[r2SCAN] D024 TiPd3, Re replacing Ti (site 2 of 2), 1 in 12 (remark: doubtful): mean density of states in a window of roughly ±0.4 eV centred on EF = 0.385 states/eV per atom, net magnetic moment of the simulation cell (spin only) = 4.403 Bohr magnetons, largest atomic spin magnetic moment = 2.346 Bohr magnetons
[r2SCAN+D4] CaIn6Ga in #123: mean density of states in a window of roughly ±0.4 eV centred on EF = 0.416 states/eV per atom
[optB88-vdW] V4C2PS in #187, B replacing C, 1 in 8: mean density of states in a window of roughly ±0.4 eV centred on EF = 0.606 states/eV per atom
[PBEsol] ordered ScAs0.5Sb0.5 in #166, Ge replacing Sb, 1 in 7: mean density of states in a window of roughly ±0.4 eV centred on EF = 0.270 states/eV per atom
[r2SCAN+D3(BJ)] TiRuIr2O8 in Imm2: mean density of states in a window of roughly ±0.4 eV centred on EF = 0.448 states/eV per atom, energy relative to the composition-weighted average of RuIrO4 and TiIrO4 in their I41md forms = 18.25 meV/atom
[PBEsol] Nb6WCN6 in #156, Ta replacing Nb (site 2 of 6), 5.56% Ta: mean density of states in a window of roughly ±0.4 eV centred on EF = 0.165 states/eV per atom
[HISS] CaSc2Zr3N6 in #2, neutral vacancy on the Zr sublattice (site 1 of 2), 36-atom cell: mean density of states in a window of roughly ±0.4 eV centred on EF = 0.104 states/eV per atom
[HSE06] La8Ge5As in #82: mean density of states in a window of roughly ±0.4 eV centred on EF = 0.547 states/eV per atom
[OFR2] TaFeRhZn in #216, W replacing Ta, 1 in 8: mean density of states in a window of roughly ±0.4 eV centred on EF = 0.460 states/eV per atom
[LDA] Ag8CuIn3 in #156, neutral Ag-on-Cu antisite defect, 48-atom cell (remark: doubtful: the cells may differ in a second way, such as a distortion that only some of them made, so their differences needn't come from the stated change): mean density of states in a window of roughly ±0.4 eV centred on EF = 0.275 states/eV per atom
[HSEsol] Nb5Ge2Sb in Fmmm, Cd substituting for Sb, 1 in 4: mean density of states in a window of roughly ±0.4 eV centred on EF = 0.374 states/eV per atom
[HSE06] HfZr5GaSb2 in #38: mean density of states in a window of roughly ±0.4 eV centred on EF = 0.307 states/eV per atom
[PBEsol] Ti2Pd2InGa in #187, Zr replacing Ti, 1 in 12: mean density of states in a window of roughly ±0.4 eV centred on EF = 0.693 states/eV per atom
[r2SCAN+D3(BJ)] HfIr3B4 in P63/m, neutral Ir-on-Hf antisite, 32-atom cell: mean density of states in a window of roughly ±0.4 eV centred on EF = 0.240 states/eV per atom
[r2SCAN+SOC] Ta3Ir5 in #65, neutral vacancy on the Ir sublattice (site 3 of 3), 32-atom cell: mean density of states in a window of roughly ±0.4 eV centred on EF = 0.618 states/eV per atom
[PBEsol] CoPtNi2 in #99: mean density of states in a window of roughly ±0.4 eV centred on EF = 1.338 states/eV per atom, spin polarization near the Fermi level = -54.04 %, largest atomic spin magnetic moment = 1.802 Bohr magnetons
[HISS] ordered Ba0.75Sr0.25 in #63, neutral vacancy on the Ba sublattice (next to 4 Ba and 4 Sr), 32-atom cell: mean density of states in a window of roughly ±0.4 eV centred on EF = 1.310 states/eV per atom
[PBEsol] TaMoCo4 in C2/m, neutral Co-on-Mo antisite, 36-atom cell (remark: doubtful: it relaxed to a cell whose proportions differ from the given one's by over 8%): mean density of states in a window of roughly ±0.4 eV centred on EF = 1.427 states/eV per atom, spin polarization near the Fermi level = -13.97 %, net magnetic moment of the simulation cell (spin only) = 9.089 Bohr magnetons, largest atomic spin magnetic moment = 0.987 Bohr magnetons
[r2SCAN+D3(BJ)] 4Hb-TaSe2 in P63/mmc, O substituting for Se (site 2 of 2), 1 in 24: mean density of states in a window of roughly ±0.4 eV centred on EF = 0.522 states/eV per atom
[PBEsol] Ti2CoCu3Al2 in #6, neutral Co-on-Cu antisite defect (next to 3 Al, 2 Co, 2 Cu and 2 Ti), 32-atom cell: mean density of states in a window of roughly ±0.4 eV centred on EF = 0.719 states/eV per atom
[r2SCAN+SOC] ScZrN2 in #123 (remark: doubtful): mean density of states in a window of roughly ±0.4 eV centred on EF = 0.227 states/eV per atom
[OFR2] Mo2VSe5Te in Cm: mean density of states in a window of roughly ±0.4 eV centred on EF = 0.296 states/eV per atom, spin polarization near the Fermi level = -15.81 %, largest atomic spin magnetic moment = 0.733 Bohr magnetons
[r2SCAN] Pd2AuAgSn4 in #164, neutral vacancy on the Au sublattice, 32-atom cell: mean density of states in a window of roughly ±0.4 eV centred on EF = 0.408 states/eV per atom
[r2SCAN] YSc2Zn in #123: mean density of states in a window of roughly ±0.4 eV centred on EF = 1.160 states/eV per atom